DFT results

When a stack of HfO2 on In-terminated InP(001) (interface 2, the lower cation-terminated (001) face of InP against HfO2) is calculated with HSE06 (remark: one small model of the interface; this method missed its lab check), the valence band offset (VBM of InP less that of amorphous HfO2) is 1.54 eV and the conduction band offset (CBM of amorphous HfO2 less that of InP) is 2.69 eV.

We ran HSE06 on r²SCAN+rVV10 geometries on monolayer SnSe2 on a polar monolayer of α-In2Se3-type In2S3 (1×1 on 1×1 cells, the polar layer strained to fit, the polar layer's dipole towards SnSe2, which lies on its fourfold side) (remark: not checked against measurements) and found that its valence band offset (SnSe2's edge minus the polar layer's) is -0.567 eV, its valence band edge of SnSe2 relative to the vacuum below the polar layer is -8.244 eV and its conduction band edge of SnSe2 relative to the vacuum below the polar layer is -6.753 eV.

We ran HSE06 on a stack of pseudomorphic Si on Si0.75Ge0.25(001) (interface 2) (remark: this method missed its lab check) and found that its valence band offset (VBM of Si0.75Ge0.25 less that of Si) is 0.16 eV.

When a stack of Al-doped HfO2/SiO2 on Si(001) (interface 3, the second interface of SiO2 with HfO2) is calculated with HSE06 (remark: one small model of the interface; this method missed its lab check), the valence band offset (VBM of amorphous SiO2 less that of amorphous HfO2) is -0.45 eV and the conduction band offset (CBM of amorphous HfO2 less that of amorphous SiO2) is -1.46 eV.

We ran HISS on a stack of SiO2 on Si0.75Ge0.25(110) strained to Si (interface 1) (remark: one small model of the interface; the same calculation in HSE06 missed its lab check) and found that its valence band offset (VBM of Si0.75Ge0.25 less that of amorphous SiO2) is 4.31 eV and its conduction band offset (CBM of amorphous SiO2 less that of Si0.75Ge0.25) is 3.07 eV.

We ran r²SCAN+rVV10 on monolayer AlS in the GaSe structure on polar monolayer α-In2Se3 (2×2 on √3×√3 cells, rotated by 30°, the polar layer strained to fit, the polar layer's dipole away from GaSe-type AlS, which lies on its sixfold side) (remark: not checked against measurements) and found that its valence band offset (GaSe-type AlS's edge minus the polar layer's) is 0.396 eV, its valence band edge of GaSe-type AlS relative to the vacuum below the polar layer is -5.092 eV, its conduction band offset (GaSe-type AlS's edge minus the polar layer's) is 1.471 eV and its conduction band edge of GaSe-type AlS relative to the vacuum below the polar layer is -2.856 eV.

When an a-Y2O3/a-SiO2 stack (interface 1) is calculated with HSE06 (remark: one small model of the interface; this method missed its lab check), the valence band offset (VBM of amorphous Y2O3 less that of amorphous SiO2) is 1.42 eV and the conduction band offset (CBM of amorphous SiO2 less that of amorphous Y2O3) is 0.90 eV.

We ran r²SCAN+rVV10 on a heterobilayer with SnS2 on top of polar CuInP2Se6 (√3×√3 on 1×1 cells, rotated by 30°, the polar layer strained to fit, the polar layer's dipole towards SnS2, which lies on its side with the Cu) (remark: not checked against measurements) and found that its valence band offset (SnS2's edge minus the polar layer's) is -1.457 eV, its valence band edge of SnS2 relative to the vacuum below the polar layer is -7.337 eV and its conduction band edge of SnS2 relative to the vacuum below the polar layer is -5.344 eV.

When a stack of pseudomorphic Ge on Si0.25Ge0.75(001) (interface 2) is calculated with r2SCAN (remark: the same calculation in HSE06 missed its lab check), the valence band offset (VBM of Ge less that of Si0.25Ge0.75) is 0.22 eV.

We ran HISS on coherent Al0.25Ga0.75N/GaN(0001) heterostructure with no strain relaxation in Al0.25Ga0.75N (interface 1, the Ga face, (0001), of GaN against Al0.25Ga0.75N) (remark: the alloy is an ordered stand-in; the same calculation in HSE06 missed its lab check) and found that its valence band offset (VBM of GaN less that of Al0.25Ga0.75N) is 0.24 eV.

We ran HSE06 on an a-Al2O3/a-SiO2 stack (interface 2) (remark: one small model of the interface; this method missed its lab check) and found that its valence band offset (VBM of amorphous Al2O3 less that of amorphous SiO2) is 0.48 eV and its conduction band offset (CBM of amorphous SiO2 less that of amorphous Al2O3) is 1.55 eV.

When a stack of monoclinic HfO2(001) on amorphous SiO2 (interface 1) is calculated with HISS (remark: one small model of the interface; the same calculation in HSE06 missed its lab check), the valence band offset (VBM of monoclinic HfO2 less that of amorphous SiO2) is 0.62 eV and the conduction band offset (CBM of amorphous SiO2 less that of monoclinic HfO2) is 1.41 eV.

We ran TASK on a stack of nitrided SiO2 on the polar faces of 4H-SiC (interface 1, the Si face, (0001), of 4H-SiC against nitrided SiO2) (remark: one small model of the interface; the same calculation in HSE06 missed its lab check) and found that its valence band offset (VBM of 4H-SiC less that of amorphous SiO2) is 2.40 eV and its conduction band offset (CBM of amorphous SiO2 less that of 4H-SiC) is 3.14 eV.

When a stack of amorphous SiO2 on monolayer MoS2 (interface 1) is calculated with HISS (remark: one small model of the interface; the same calculation in HSE06 missed its lab check), the valence band offset (VBM of monolayer MoS2 less that of amorphous SiO2) is 3.33 eV and the conduction band offset (CBM of amorphous SiO2 less that of monolayer MoS2) is 3.07 eV.

We ran TASK on an a-ZrO2/a-SiO2 stack (interface 1) (remark: one small model of the interface; the same calculation in HSE06 missed its lab check) and found that its valence band offset (VBM of amorphous ZrO2 less that of amorphous SiO2) is 0.78 eV and its conduction band offset (CBM of amorphous SiO2 less that of amorphous ZrO2) is 3.04 eV.

We ran HSE06+D3(BJ) on a stack of h-BN on monolayer WSe2 (interface 2) (remark: this method missed its lab check) and found that its valence band offset (VBM of monolayer WSe2 less that of h-BN) is 1.50 eV and its conduction band offset (CBM of h-BN less that of monolayer WSe2) is 2.28 eV.